Calculated properties

SrGd3YSi3O13 (space group P63) / a calculation of Ce³⁺'s light (r2SCAN+U ΔSCF and a learned potential's force constants) / Ce³⁺ emission bandwidth at 300 K (each of the two bands): 299 meV